{"compound": "chalcopyrite silver indium telluride", "method": "the study of doping limits (r2SCAN, against HSE06's band edges)", "n-type Fermi-level pinning position below the conduction band edge [eV]": -0.01, "p-type doping limit relative to the valence band maximum [eV]": -0.14, "lower of the two doping limits, each measured into the gap from its band edge [eV]": -0.14}
{"compound": "silver gallium oxide (AgGaO₂)", "space_group": "#33", "method": "the study of doping limits (r2SCAN, against HSE06's band edges)", "n-type Fermi-level pinning position below the conduction band edge [eV]": -0.39}
{"compound": "BaTm₂O₄", "space_group": "#62", "method": "the study of doping limits (r2SCAN, against HSE06's band edges)", "n-type Fermi-level pinning position below the conduction band edge [eV]": 0.10, "p-type doping limit relative to the valence band maximum [eV]": 0.54}
{"compound": "boron suboxide (B₆O)", "space_group": "#166", "method": "the study of doping limits (r2SCAN, against HSE06's band edges)", "n-type Fermi-level pinning position below the conduction band edge [eV]": -1.13, "p-type doping limit relative to the valence band maximum [eV]": -1.18}
{"compound": "Ba₅Ta₄O₁₅", "space_group": "#164", "method": "the study of doping limits (r2SCAN, against HSE06's band edges)", "n-type Fermi-level pinning position below the conduction band edge [eV]": 0.07, "p-type doping limit relative to the valence band maximum [eV]": 1.29}
{"compound": "Ga₂SiTe", "space_group": "#122", "method": "the study of doping limits (r2SCAN, against HSE06's band edges)", "n-type Fermi-level pinning position below the conduction band edge [eV]": 0.49, "p-type doping limit relative to the valence band maximum [eV]": 0.06}
{"compound": "AgMg2GaSe4", "space_group": "I-42m", "method": "the study of doping limits (r2SCAN+rVV10, against HSE06's band edges)", "n-type Fermi-level pinning position below the conduction band edge [eV]": 0.61, "p-type doping limit relative to the valence band maximum [eV]": 0.71}
{"compound": "CdZnTe₂", "space_group": "#122", "method": "the study of doping limits (r2SCAN, against HSE06's band edges)", "n-type Fermi-level pinning position below the conduction band edge [eV]": -0.07, "p-type doping limit relative to the valence band maximum [eV]": -0.41}
{"compound": "gamma-magnesium orthogermanate", "method": "the study of doping limits (r2SCAN, against HSE06's band edges)", "n-type Fermi-level pinning position below the conduction band edge [eV]": 0.12, "p-type doping limit relative to the valence band maximum [eV]": 1.38}
{"compound": "copper cadmium germanium selenide (Cu₂CdGeSe₄)", "space_group": "#31", "method": "the study of doping limits (r2SCAN+rVV10, against HSE06's band edges)", "n-type Fermi-level pinning position below the conduction band edge [eV]": 0.33, "p-type doping limit relative to the valence band maximum [eV]": 0.07}
{"compound": "Hg2SnSe4", "space_group": "I-4", "method": "the study of doping limits (r2SCAN+rVV10, against HSE06's band edges)", "n-type Fermi-level pinning position below the conduction band edge [eV]": -0.49, "p-type doping limit relative to the valence band maximum [eV]": 0.39}
{"compound": "strontium azide (Sr(N₃)₂)", "space_group": "#70", "method": "the study of doping limits (r2SCAN+rVV10, against HSE06's band edges)", "n-type Fermi-level pinning position below the conduction band edge [eV]": -0.12, "p-type doping limit relative to the valence band maximum [eV]": 2.65}
{"compound": "Li2CaTiO4", "space_group": "I-42m", "method": "the study of doping limits (r2SCAN, against HSE06's band edges)", "n-type Fermi-level pinning position below the conduction band edge [eV]": 0.73, "p-type doping limit relative to the valence band maximum [eV]": 0.93}
{"compound": "Ca4ZnO5", "space_group": "I4", "method": "the study of doping limits (r2SCAN+rVV10, against HSE06's band edges)", "n-type Fermi-level pinning position below the conduction band edge [eV]": 1.28, "p-type doping limit relative to the valence band maximum [eV]": 0.58}
{"compound": "NaGe₂N₃", "space_group": "#36", "method": "the study of doping limits (r2SCAN, against HSE06's band edges)", "n-type Fermi-level pinning position below the conduction band edge [eV]": -0.29, "p-type doping limit relative to the valence band maximum [eV]": 0.92}
{"compound": "kawazulite (Bi₂Te₂Se)", "method": "the study of doping limits (r2SCAN+rVV10, against HSE06's band edges)", "n-type Fermi-level pinning position below the conduction band edge [eV]": -0.27, "p-type doping limit relative to the valence band maximum [eV]": -0.16}